First-principles data

compound	system	method	remark	Rice-Wang change in work of separation per solute atom, solute on the CoSi2 fracture surface (negative if embrittling) [eV]
Cl-for-Si substitution at the β-Si3N4(0001)/Si-terminated CoSi2(111) CSL interface	1 solute per 0.49 nm², 4:1 surface unit cell match, twist angle 0°, Si3N4 strain -1.2% and -1.2%	RPBE	the same calculation in r2SCAN missed its lab check; an idealized interface, with no sites tried inside the Si3N4; the fracture surfaces are metastable	-2.71